DFT results

[SCAN+rVV10] ordered Mg0.25Zn0.75S0.5Te0.25Se0.25 (space group Pm): theoretical smallest direct gap = 1.538 eV
[GLLB-SC] Fe3AlInSi3 (space group P-1), +2% biaxial strain in the (001) plane: theoretical smallest direct gap = 0.332 eV
[r2SCAN0] GaNCl (space group C2/m): theoretical smallest direct gap = 4.765 eV
[DD-RSH-CAM] Cs2HfF4Br2 (space group C2/m): theoretical smallest direct gap = 8.527 eV
[HSE06] ordered In0.5Al0.5Te (space group I4/mcm): theoretical smallest direct gap = 0.401 eV
[LDA] PbZnS2O8 (space group P-3), on the lattice of BaZnS2O8: theoretical smallest direct gap = 4.320 eV
[r2SCAN+D3(BJ)] WTi2S2Se4 (space group P3m1), on the lattice of WMo2S2Se4 (remark: doubtful: the gap is so narrow that the bands may be crossed or inverted): theoretical smallest direct gap = 0.429 eV
[r2SCAN+D3(BJ)] 36H-SiC (space group P3m1), -2.25% biaxial strain in the (0001) plane: theoretical smallest direct gap = 3.332 eV [measured: unstrained SiC (3C, F-43m): smallest direct gap = 5.8 eV (X5v-X1c critical point transition, assigned with band calculation, reflectivity)]
[PBEsol0] LiH3N3C3Se3Cl (space group R3m): theoretical smallest direct gap = 3.066 eV
[r2SCAN0] ordered Rb0.5K0.5Cu2Cl2I (space group Pm): theoretical smallest direct gap = 4.422 eV
[PBEsol] GeSe2 (space group I-42d), -1% biaxial strain in the (110) plane: theoretical smallest direct gap = 1.629 eV [measured: unstrained GeSe2 (P21/c): band gap = 2.5 eV (crystalline)]
[HSE06+D3] Ga6TeSe2S3 (space group P3m1), +1% uniaxial strain along [1-100]: theoretical smallest direct gap = 0.799 eV, energy relative to the unstrained cell = 0.473 meV/atom, uniaxial stress, positive in tension = 0.927 GPa
[HSE06+D3] C8H10Se4 (space group P21): theoretical smallest direct gap = 2.483 eV
[DD-r2SCANH] C3BrN (space group P21/m), at 8 GPa: theoretical smallest direct gap = 4.510 eV
[CAM-B3LYP] Rb2KI3Br6 (space group C2/m): theoretical smallest direct gap = 5.783 eV
[rSCAN] IrSbTe (space group P213), +2% biaxial strain in the (111) plane: theoretical smallest direct gap = 1.184 eV